Within HSEsol, the (1 1 0) surface of La4YCu5 in P4/mmm (t_film = 7.5 Å) is found to have a near-Fermi-level density of states (DOS, window half-width ≈ 0.2 eV) of 0.704 states/eV per atom.
Within r2SCAN, Nb8CuRh7 in C2/m (dopants far apart) is found to have a d_min(Cu–Cu) of 4.801 Å.
Fe3Al2B2 in Cmmm was studied in r2SCAN, where its cell volume per atom equals 9.7 Å³/atom.
Hf4SeSTe6 in P3m1 was studied in MACE-MPA-0+D3(BJ) (machine-learned potential), where its bulk modulus equals 28 GPa.
Within r2SCAN, Sn_Cr in NbCrN in P4/nmm (1-in-8 replacement) is found to have an a-axis length of 3.031 Å, a unit-cell parameter c of 7.474 Å, a d_avg (doped site to nearest atom) of 2.399 Å and a change in cell volume per atom of 3.054 %.
Within r2SCAN, H_i[0] in Ni6In2N in P4/mmm (36-atom cell, μ_i = μ_i(pure element)) is found to have a defect formation enthalpy ΔH_f of -0.47 eV.
The (10-10) surface of Mg3PdGa2Al3 in P-62m (5.9 Å film) was studied in HLE17, where its near-Fermi-level density of states (DOS, window half-width ≈ 0.2 eV) equals 0.443 states/eV per atom.
The (1 0 0) surface of Nb2WSi2 in P4/mbm (t_film = 9.8 Å) was studied in MS-PBEl, where its near-Fermi-level density of states (DOS, window half-width ≈ 0.2 eV) equals 0.517 states/eV per atom.